We ran harmonic transition-state theory on r2SCAN+rVV10//rev-vdW-DF2 on CH2C(CH)N(ads) → CH2C(C)N(ads) + H(ads) on hexagonal MoSi2(10-11) (Si termination) (remark: the same calculation in rev-vdW-DF2 missed its lab check on barriers; the surface itself rearranges; the barrier may be far too high, as the path may not begin at the reactant's lowest pose) and found that its log10 of the forward rate constant in s⁻¹ at 200 °C is 5.3, its log10 of the forward rate constant in s⁻¹ at 300 °C is 6.7, its log10 of the forward rate constant in s⁻¹ at 400 °C is 7.7 and its log10 of the reverse rate coefficient in s⁻¹ per surface site at 300 °C, for unit coverages of the reacting species is 7.9.
We ran harmonic transition-state theory on r2SCAN+rVV10//rev-vdW-DF2 on the reaction Ta(CH3)* → Ta* + CH3* on Al-terminated Al3Ta(110) (remark: the same calculation in rev-vdW-DF2 missed its lab check on barriers) and found that its log10 of the forward rate constant in s⁻¹ at 200 °C is 1.5, its log10 of the forward rate constant in s⁻¹ at 300 °C is 3.4, its log10 of the forward rate constant in s⁻¹ at 400 °C is 4.7 and its log10 of the reverse rate coefficient in s⁻¹ per surface site at 300 °C, for unit coverages of the reacting species is 8.9.
When the reaction Al(C2H5)2(MeCp)* → Al(C2H5)(MeCp)* + C2H5* on Al/Sc-terminated Al3Sc(111) is calculated with harmonic transition-state theory on optB88-vdW//rev-vdW-DF2 (remark: the same calculation in rev-vdW-DF2 missed its lab check on barriers), the log10 of the forward rate constant in s⁻¹ at 200 °C is 6.7, the log10 of the forward rate constant in s⁻¹ at 300 °C is 7.7, the log10 of the forward rate constant in s⁻¹ at 400 °C is 8.4, the log10 of the reverse rate coefficient in s⁻¹ per surface site at 300 °C, for unit coverages of the reacting species is 7.2 and the base-10 logarithm of the reactive sticking coefficient at 300 °C is 0.0.
We ran harmonic transition-state theory on RPBE//rev-vdW-DF2 on the step in which adsorbed MoO$_2$Br$_2$ and adsorbed Si react to give adsorbed MoO$_2$Br and adsorbed SiBr on Mo(111) (remark: a reactant or product has no intact minimum) and found that its lg(k$_f$/s⁻¹) at 200 °C, site-normalised, unit coverages is 3.6, its lg(k$_f$/s⁻¹) at 300 °C, site-normalised, unit coverages is 5.1 and its lg(k$_f$/s⁻¹) at 400 °C, site-normalised, unit coverages is 6.2.
When the reaction W((CH3)3CN)2(N(CH3)2)2* → W(CH3C(CH2)(CH3)N)((CH3)3CN)(N(CH3)2)2* + H* on Si-terminated tetragonal WSi2(112) is calculated with harmonic transition-state theory on optB88-vdW//rev-vdW-DF2 (remark: the same calculation in rev-vdW-DF2 missed its lab check on barriers), the log10 of the forward rate constant in s⁻¹ at 200 °C is -4.4, the log10 of the forward rate constant in s⁻¹ at 300 °C is -1.4, the log10 of the forward rate constant in s⁻¹ at 400 °C is 0.7, the log10 of the reverse rate coefficient in s⁻¹ per surface site at 300 °C, for unit coverages of the reacting species is -9.6 and the base-10 logarithm of the reactive sticking coefficient at 300 °C is -0.4.
We ran harmonic transition-state theory on rev-vdW-DF2 on the reaction Ta((CH3)3CN)(N(CH3)2)3(NH)* → Ta((CH3)3CN)(HN(CH3)2)(N(CH3)2)2N* on N-terminated ε-TaN(10-11) (remark: this method missed its lab check on barriers) and found that its log10 of the forward rate constant in s⁻¹ at 200 °C is 0.4, its log10 of the forward rate constant in s⁻¹ at 300 °C is 2.5, its log10 of the forward rate constant in s⁻¹ at 400 °C is 4.0 and its log10 k$_r$ (s⁻¹) for the reverse reaction at 300 °C is 3.8.
When the reaction CCN* → C2* + N* on Al-terminated RuAl(100) is calculated with harmonic transition-state theory on RPBE//rev-vdW-DF2 (remark: a much lower path may exist), the log10 of the forward rate constant in s⁻¹ at 200 °C is -14.3, the log10 of the forward rate constant in s⁻¹ at 300 °C is -9.6, the log10 of the forward rate constant in s⁻¹ at 400 °C is -6.2 and the log10 of the reverse rate coefficient in s⁻¹ per surface site at 300 °C, for unit coverages of the reacting species is -5.4.
When the reaction Mo(NH)I3* + H* → Mo(NH)I2* + HI* on Mo/N-terminated β-Mo2N(001) is calculated with harmonic transition-state theory on r2SCAN+rVV10//rev-vdW-DF2 (remark: the same calculation in rev-vdW-DF2 missed its lab check on barriers; the program warned about an electronic state; close to its periodic image, so may depend on the cell's size; only an estimate, as no saddle converged), the lg(k$_f$/s⁻¹) at 200 °C, site-normalised, unit coverages is -13.4, the lg(k$_f$/s⁻¹) at 300 °C, site-normalised, unit coverages is -8.8, the lg(k$_f$/s⁻¹) at 400 °C, site-normalised, unit coverages is -5.5 and the log10 of the reverse rate coefficient in s⁻¹ per surface site at 300 °C, for unit coverages of the reacting species is 6.4.